Computed values

SrIn4Ga3 (P4/mmm), neutral In-on-Ga antisite (8-fold site), 32-atom cell, from the pure elements by BEEF-vdW (remark: doubtful: it includes the strain energy of another functional's geometry) -> defect formation energy 0.49 eV
In7GaSe8 (R3m) by HISS -> mean electron mass 0.15 electron masses
ScHfZr6 (P-6m2), Mo dopant on a Zr site (Mo_Zr) (site 1 of 2), site fraction 1/18 by r2SCAN+SOC -> density of states within about 0.4 eV of the Fermi level 0.930 states/eV per atom
RbAu3Sn (R3m) by r2SCAN meta-GGA -> volume 28.3 Å³ per atom
zirconium disulfide (ZrS2), Cl dopant on a S site (Cl_S) in a sheet, site fraction 1/24 by r2SCAN+rVV10 (remark: doubtful) -> work function 5.15 eV
bismuth germanate (Bi4Ge3O12) (I-43d) by HSE06 hybrid DFT -> computed widest gap near the Fermi level 4.987 eV, computed gap between filled and empty levels 4.987 eV [observed: band gap = 4.1 eV (eulytite, 298 K, approximate)]
La4Ir2Rh (C2/m), (110) surface, 12.2 Å film by HSE12s (remark: doubtful: it includes the strain energy of another functional's geometry) -> surface energy 1.01 J/m²
MgTe (R3m), Bi substituting for Te (site 1 of 3), 1 in 21 by PET-OMat-S+D3(BJ) (machine-learned potential) -> substitution energy 2.28 eV
TeSe5 (C2), (100)-oriented surface, 15.8 Å thick film by DFT (PBEsol) -> computed smallest direct gap 0.574 eV
TaRh2Ni (P4/mmm), neutral interstitial H (H_i), 32-atom cell, chemical potentials of the pure elements by HSE06 hybrid DFT (remark: doubtful: it includes the strain energy of another functional's geometry) -> defect formation energy -0.29 eV
HfPdNiAl (P-6m2), neutral antisite Ni on the Pd sublattice (Ni_Pd), 32-atom cell, chemical potentials of the pure elements by r2SCAN meta-GGA -> defect formation energy 0.38 eV
CsK2I2Br (Cmmm) by r2SCAN+D4 -> energy of formation -1.92 eV per atom
YSc4Pd5 (P4/mmm), (110)-oriented surface, 7.0 Å thick film by HISS -> density of states within about 0.2 eV of the Fermi level 0.529 states/eV per atom
VFe4Ga3 (I4/mmm) by DFT (PBEsol) -> density of states within about 0.4 eV of the Fermi level 0.914 states/eV per atom, spin polarisation near the Fermi level -31.94 %, largest spin moment on one atom 0.326 μB
ZrCuGe (Pnma), (001)-oriented surface, 3.7 Å thick film by HSE06 hybrid DFT -> density of states within about 0.2 eV of the Fermi level 0.440 states/eV per atom
Si4GeCSn2 (Pm) by MS-B86bl (remark: doubtful: the cell and its end members may not have kept one structure) -> energy of mixing from Si2GeSn and Si2CSn in the P2/m structure 66.48 meV/atom
Ni3CuAl2 (P4/mmm), (110)-oriented surface, 6.1 Å thick film by HSE06 hybrid DFT -> work function 4.94 eV
Ti3Ag3S8 (R-3m) by PET-MAD-S 1.6 (machine-learned potential) -> volume 20.0 Å³ per atom
SrBiBS4 (P-1), neutral antisite S on the Bi sublattice (S_Bi), calculated in a cell of 28 atoms by DFT (PBEsol) -> net spin moment of the cell 1 μB, largest spin moment on one atom 0.209 μB
Co4Ni3 (Immm), (100)-oriented surface, 4.9 Å thick film by vdW-DF-cx -> work function 4.13 eV
SrPdAuSi2 (I-4m2) by DFT (PBEsol) -> volume 18.7 Å³ per atom
TiWP2 (P-3m1), neutral vacant Ti site (Va_Ti), calculated in a cell of 36 atoms by r2SCAN+SOC -> density of states within about 0.4 eV of the Fermi level 0.449 states/eV per atom
HfTa3N6 (P21/m), neutral Ta vacancy (site 3 of 3), 40-atom cell, from the pure elements by r2SCAN meta-GGA -> defect formation energy 6.68 eV
SrMgRh4 (F-43m), neutral interstitial O (O_i), calculated in a cell of 24 atoms by HSE03 -> density of states within about 0.4 eV of the Fermi level 0.606 states/eV per atom
Mn2Fe3Al4 (P-3m1) by DFT (PBEsol) -> energy of formation -0.22 eV per atom
In4PAs3 (Cm), (010) surface, 4.3 Å film by DFT (PBEsol) -> electron affinity 3.62 eV
YPt2Al (R-3m), (11-20)-oriented surface, 6.5 Å thick film by HSEsol (remark: doubtful: it includes the strain energy of another functional's geometry) -> surface energy 1.62 J/m²
Fe9Co2Pt (P4/mmm) by SCAN+rVV10 -> density of states within about 0.4 eV of the Fermi level 0.475 states/eV per atom, spin polarisation near the Fermi level -42.03 %, largest spin moment on one atom 2.938 μB
In4Ga3As7 (P1), neutral antisite As on the Ga sublattice (As_Ga) (site 2 of 3), calculated in a cell of 28 atoms by HISS -> computed widest gap near the Fermi level 0.239 eV, computed gap between filled and empty levels 0.239 eV
Y2SnC (R-3m), neutral interstitial H (H_i), calculated in a cell of 28 atoms by r2SCAN meta-GGA -> largest shift of a host atom 0.116 Å
CSi7 (P-4m2), neutral C vacancy, 32-atom cell, C-rich by r2SCAN meta-GGA -> defect formation energy 0.99 eV
FeCo2PdNi4 (P-4m2), Au substituting for Ni (next to 4 Co, 4 Ni and 4 Pd), 1 in 16 by r2SCAN+rVV10 -> density of states within about 0.4 eV of the Fermi level 0.757 states/eV per atom, spin polarisation near the Fermi level -63.35 %, net spin moment of the cell 38.79 μB, largest spin moment on one atom 3.070 μB